Simulation summary

PBEsol+DMFT run on CrV2WN4 (space group P-6m2), N-site O (O_{N}) (next to 3 V and 3 W), on 1 of 16 sublattice sites finished: largest local d moment surviving at long times in the paramagnet = 0.570 μB, highest instantaneous on-site magnetic moment of the d electrons = 2.002 μB
PBEsol+DMFT run on Heusler MnCo2Ge, Co-site As (As_{Co}), on 1 of 16 sublattice sites finished: largest local d moment surviving at long times in the paramagnet = 3.411 μB, highest instantaneous on-site magnetic moment of the d electrons = 3.590 μB
PBEsol+DMFT run on WMoSe4 (space group R3m), neutral vacancy on the Se sublattice (V_{Se}) (site 1 of 4), 24-atom host supercell finished: largest local d moment surviving at long times in the paramagnet = 0.012 μB, highest instantaneous on-site magnetic moment of the d electrons = 1.757 μB
PBEsol+DMFT run on cubic BaNbO3, Nb-site Sb (Sb_{Nb}), on 1 of 8 sublattice sites finished: largest local d moment surviving at long times in the paramagnet = 0.381 μB, highest instantaneous on-site magnetic moment of the d electrons = 1.504 μB
PBEsol+DMFT run on RbCo2Se2 (space group I4/mmm) finished: largest local d moment surviving at long times in the paramagnet = 0.654 μB, highest instantaneous on-site magnetic moment of the d electrons = 1.582 μB
PBEsol+DMFT run on VNi7 (space group Fm-3m) finished: largest local d moment surviving at long times in the paramagnet = 0.343 μB, highest instantaneous on-site magnetic moment of the d electrons = 1.938 μB
PBEsol+DMFT run on NbPt2 (space group Immm), (1 0 0) face, 4.2 Å thin film finished: largest local d moment surviving at long times in the paramagnet = 0.159 μB, highest instantaneous on-site magnetic moment of the d electrons = 1.708 μB, mass enhancement factor = 1.058
PBEsol+DMFT run on V4Pd (space group Fmmm) finished: largest local d moment surviving at long times in the paramagnet = 0.332 μB, highest instantaneous on-site magnetic moment of the d electrons = 1.953 μB, mass enhancement factor = 1.329
PBEsol+DMFT run on Ni2GaGeO6 (space group R3), neutral vacancy on the Ga sublattice (V_{Ga}), 40-atom host supercell finished: largest local d moment surviving at long times in the paramagnet = 1.726 μB, highest instantaneous on-site magnetic moment of the d electrons = 1.828 μB
PBEsol+DMFT run on LaRuAsO (space group P4/nmm) finished: largest local d moment surviving at long times in the paramagnet = 0.091 μB, highest instantaneous on-site magnetic moment of the d electrons = 1.478 μB, mass enhancement factor = 1.139
PBEsol+DMFT run on tetragonal manganese mononitride finished: largest local d moment surviving at long times in the paramagnet = 3.714 μB, highest instantaneous on-site magnetic moment of the d electrons = 3.891 μB
PBEsol+DMFT run on VPt3 (space group P63/mmc) finished: largest local d moment surviving at long times in the paramagnet = 0.654 μB, highest instantaneous on-site magnetic moment of the d electrons = 1.972 μB
PBEsol+DMFT run on KMnTe2 (space group I-4m2), (1 0 0) face, 10.7 Å thin film finished: largest local d moment surviving at long times in the paramagnet = 3.935 μB, highest instantaneous on-site magnetic moment of the d electrons = 4.034 μB
PBEsol+DMFT run on InNiSb (space group F-43m), (1 1 0) face, 4.4 Å thin film finished: largest local d moment surviving at long times in the paramagnet = 0.075 μB, highest instantaneous on-site magnetic moment of the d electrons = 0.959 μB, mass enhancement factor = 1.249
PBEsol+DMFT run on TaCo2P2 (space group P-3m1) finished: largest local d moment surviving at long times in the paramagnet = 0.108 μB, highest instantaneous on-site magnetic moment of the d electrons = 1.356 μB
PBEsol+DMFT run on gamma′-TiCo3 finished: largest local d moment surviving at long times in the paramagnet = 0.299 μB
PBEsol+DMFT run on NbMo3Fe8 (space group P3m1), Mn substituting for Fe (site 4 of 4), 1 in 24 finished: largest local d moment surviving at long times in the paramagnet = 0.624 μB, highest instantaneous on-site magnetic moment of the d electrons = 2.067 μB
PBEsol+DMFT run on Rb2PdH4 (space group I4/mmm), (1 0 0) face, 15.0 Å thin film finished: largest local d moment surviving at long times in the paramagnet = 0.015 μB, highest instantaneous on-site magnetic moment of the d electrons = 0.661 μB
PBEsol+DMFT run on Ni4Ag3 (space group I4/mmm) finished: largest local d moment surviving at long times in the paramagnet = 0.384 μB, highest instantaneous on-site magnetic moment of the d electrons = 1.022 μB, mass enhancement factor = 2.646
PBEsol+DMFT run on LiMoOsAl (space group F-43m), (1 1 0) face, 6.4 Å thin film finished: largest local d moment surviving at long times in the paramagnet = 0.261 μB, highest instantaneous on-site magnetic moment of the d electrons = 1.813 μB, mass enhancement factor = 1.092
PBEsol+DMFT run on NbV2C2 (space group R-3m) finished: largest local d moment surviving at long times in the paramagnet = 0.120 μB, highest instantaneous on-site magnetic moment of the d electrons = 1.769 μB
PBEsol+DMFT run on Zr3RuFe2 (space group P4/mmm) finished: largest local d moment surviving at long times in the paramagnet = 0.315 μB, highest instantaneous on-site magnetic moment of the d electrons = 1.706 μB, mass enhancement factor = 1.438
PBEsol+DMFT run on MnRuBi2P2 (space group Pm) finished: largest local d moment surviving at long times in the paramagnet = 2.954 μB, highest instantaneous on-site magnetic moment of the d electrons = 3.220 μB
PBEsol+DMFT run on D022 vanadium trialuminide, Al-site Zn (Zn_{Al}) (site 2 of 2), on 1 of 27 sublattice sites finished: largest local d moment surviving at long times in the paramagnet = 0.220 μB, highest instantaneous on-site magnetic moment of the d electrons = 1.860 μB